At the binary-encounter-Bethe (BEB) theory on G0W0 levels//ωB97X-D3(BJ) level, gaseous TaCl4(OH) (name: tetrachloro(hydroxo)tantalum) (remark: not checked against measurements) shows a 100 eV total electron ionisation (EI) cross-section of 19.0 Å², a 200 eV total electron ionisation (EI) cross-section of 14.9 Å², a 500 eV total electron ionisation (EI) cross-section of 8.66 Å² and a 1000 eV total electron ionisation (EI) cross-section of 5.23 Å².
At the HSE06//r2SCAN+rVV10 level, the removal of one surface atom as GaBr(g) on bare GaAs(110) following bromine adsorption, 1.5 × 10¹⁴ cm⁻² Br added (1.35 nm^2 surface supercell) (remark: not checked against measurements; an upper bound) shows a ΔE$_{rem}$ (minimum over sites found, any ligands supplied by the surface) of 2.22 eV.
At the PBEsol on r2SCAN geometries level, one impact of a neutral 25 eV Ar atom on bare anatase TiO2(101) (normal incidence, aimed 0.1 Å from the highest Ti atom, on a line passing 1.58 Å from O at the top and 0.10 Å from Ti 0.9 Å below the top, slab at 0 K, at the moment of greatest force on the projectile) (remark: not checked against measurements; one trajectory, not a mean) shows a potential energy V (zero for the slab at rest with the projectile far away) of 14.77 eV.
According to DD-PBE0 on HSE06 geometries, S on O's site next to interstitial F in monoclinic HfO2 (space group P21/c) (charge 0, spin 1/2, on the O site with 3 Hf at a mean 2.08 Å, about C1 symmetry, nucleus: S with 3 O at 2.24 to 2.53 Å, 4 Hf at 2.45 to 2.64 Å and 1 F at 2.54 Å, part of the defect and with the most spin) (remark: this charge is never the stable one; the isotropic part lacks core polarization) has an isotropic ³³S hyperfine constant of 23.1 MHz and an anisotropic ³³S hyperfine parameter b (A∥ = a + 2b) of 58.6 MHz.
At the HSE06 on r2SCAN+rVV10 geometries level, zinc blende AlN with C on 2.08% of the anion sites and O on 2.08% of the anion sites (Al$_{48}$CN$_{46}$O cell at its equilibrium lattice parameters) (remark: this method missed its lab check) shows a calculated band gap (counting any defect levels) of 3.52 eV.
According to HSE06 ΔSCF on r2SCAN+rVV10 geometries, an N atom (in C8H20N2OTa; bonded to C and Ta) of the adsorbed product of the step O-Ta(NtBu)(NEt2)2* + H2O → O-Ta(NtBu)(NEt2)(OH)* + HNEt2 (earlier: Ta(NtBu)(NEt2)3 binds at O-H and loses NEt2 as HNEt2) on a-InGaZnO$_{4}$ (6.9 OH/nm²) (surface concentration Γ = 0.86 nm⁻²) (remark: not checked against measurements; one small patch, and a learned potential made the glass; the surface is metastable, as it has a lower form; the product may have lower forms) has a core-level N 1s binding-energy shift (relative to N bonded to C and Ta in gaseous Ta(NtBu)(NEt2)3) of -0.70 eV.
According to optB86b-vdW, a bilayer of SnSSe (Se-Sn-S from the bottom) on HfSe2 in AbC BcA stacking (sites lettered from the bottom, anions in capitals, strained to a common lattice) (remark: not checked against measurements; sensitive to the choice of valence shells) has a relative energy with respect to AbC AbC stacking of 16.74 meV per unit cell and a van der Waals gap (distance between facing atomic planes) of 3.133 angstrom.
According to r2SCAN+rVV10, GaMe3 adsorbed on chlorinated α-Al2O3(0001), with 5.1 terminal Cl and 5.1 bridging OH per nm² (coverage 0.73 per nm², intact) has a surface deformation energy of 0.33 eV, an adsorbate deformation energy of 0.09 eV, an interaction term of the adsorption energy, with adsorbate and surface in their deformed geometries of -0.88 eV and a ΔE$_{c}$,nl on adsorption (nonlocal dispersion term) of -0.37 eV.
At the HSE06 ΔSCF on r2SCAN+rVV10 geometries level, a C atom (bonded to 3 H and C; 1.4 Å above the adsorbate-free surface's top heavy atom) of intact adsorbed AlEt2Cl on hydroxylated α-cristobalite SiO$_{2}$(101) (single silanols, 4.9 OH/nm²) (surface concentration Γ = 0.61 nm⁻²) (remark: its lab check passed, but had no case like this) shows a C 1s core ionization energy (relative to the vacuum level of the surface with no adsorbate, calibrated using one experimental peak) of 289.90 eV.
At the r2SCAN+rVV10 level, a free-standing (011) film of 10 cation layers cut from polar orthorhombic (Pca21) ZrO2 (polar axis c, bare) (remark: not checked against measurements; includes the effect of the field from its faces' net charge; it may have no barrier to the lower form; only metastable) shows a surface excess energy per unit area relative to the parent crystal, averaged over both sides of 2.106 J/m^2, an energy above the bulk monoclinic (P21/c) polymorph of 532.1 meV per cation and an E$_{rel}$ with respect to the lowest minimum located for this film of 115 meV per cation.
At the HSE06 level, Ca substitutional at the W site of freestanding single-layer 2H-WSe$_{2}$ (remark: not checked against measurements) shows an energy to form the neutral defect, taking Ca(fcc) and W(bcc) as reference states of 2.21 eV.
At the optB88-vdW//rev-vdW-DF2 level, SiI$_{2}$ adsorbed on a silicon-terminated Mo$_{3}$Si(110) slab precovered with 4.4 chlorine atoms per nm² (cell cross-section 1.35 nm^2) (remark: the same calculation in rev-vdW-DF2 missed its lab check on clean surfaces; an adsorbed state may be short-lived) shows a weakening of adsorption relative to the clean surface (positive if weaker) of 0.03 eV.
According to ωB97M-V//ωB97X-D3(BJ), the gas-phase ion-pair formation e⁻ + LaPhCl2 → LaPhCl⁺ + Cl⁻ + e⁻ (remark: not checked against measurements) has a thermochemical reaction threshold ΔE(0 K) of 7.05 eV.
At the r²SCAN level, PtAl$_{2}$ (space group Fm$\bar{3}$m) (fluorite structure, equibiaxial tensile strain in the (100) plane, relaxed along the plane normal) shows an elastic strain energy per atom under a biaxial strain of 0.8% of 1.1 meV per atom, an elastic strain energy per atom under a biaxial strain of 2% of 7.0 meV per atom, an elastic strain energy per atom under a biaxial strain of 4% of 28.4 meV per atom, an elastic strain energy per atom under a biaxial strain of 6% of 65.1 meV per atom, an elastic strain energy per atom under a biaxial strain of 8% of 115.8 meV per atom and an elastic strain energy per atom under a biaxial strain of 10% of 179.4 meV per atom.
According to r²SCAN, substitutional Ag on the W site in amorphous Ni$_{55}$W$_{45}$ (arithmetic mean over sites) (remark: not checked against measurements; a learned potential made the glass; only 1 site gave a value; sites were chosen for an easy hop of the host's atom) has a binding energy of the solute–V_W pair at neighbouring sites (positive = bound) of 0.36 eV and an E$_{m}$ (hop into adjacent W vacancy) of 0.30 eV.
According to r²SCAN, an O atom (bonded to 2 Ga and 1 Zn; 3.20 Å from the defect) at an O vacancy (charge 0; the missing O was bonded to 1 Ga and 2 Zn; nearest metals Ga at 1.5 Å, Zn at 1.6 Å, Zn at 2.5 Å, Ga at 3.2 Å and Ga at 3.5 Å) in amorphous GaZnO_x (Ga/Zn = 5/1) (remark: not checked against measurements; a learned potential made the glass; with the core hole its sign may differ) has an O 1s binding energy shift without final-state effects, relative to the O average in the defect-free film of -0.53 eV and a ΔE$_{B}$(O 1s, initial state) with respect to the same site in the defect-free cell of -0.02 eV.